Simulation summary

Crystal & Case & Theory & Remark & Result \\
\hline
CH$_{3}$C(C)(CH$_{3}$)NH$_{2}$* → CH$_{3}$C(CH$_{3}$)NH$_{2}$* + C* on Rh(111) & - & optB88-vdW//rev-vdW-DF2 & not checked against measurements & reaction energy relative to isolated adsorbed species, without coadsorbate interactions 0.31 eV \\
COH* dissociation to OH* + C* on δ-Ni$_{2}$Si(100) (Ni termination, b < a < c setting) & - & RPBE//rev-vdW-DF2 & not checked against measurements & reaction energy relative to isolated adsorbed species, without coadsorbate interactions -0.21 eV \\
clean ruthenium (0001) surface & reaction Ru(C6H6)(chd) → C12H13Ru* + H* (by C-H scission; Ru(C6H6)(chd) = (benzene)(1,3-cyclohexadiene)ruthenium) at a full inhibitor layer of bis(dimethylamino)dimethylsilane (bound by SiMe2(NMe2)2 → SiC6H17N2* + ½ H2; 1.9 per nm²), less one molecule per cell,, cell footprint 1.57 nm² & rev-vdW-DF2//r2SCAN+rVV10 & not checked against measurements & energy change of reaction from isolated reactants to adsorbed products -2.04 eV \\
CH$_{3}$NCH$_{2}$* + O* → CH$_{3}$NCH* + OH* step on the (110) surface of Mo & - & optB88-vdW//rev-vdW-DF2 & not checked against measurements & reaction energy relative to isolated adsorbed species, without coadsorbate interactions 0.50 eV \\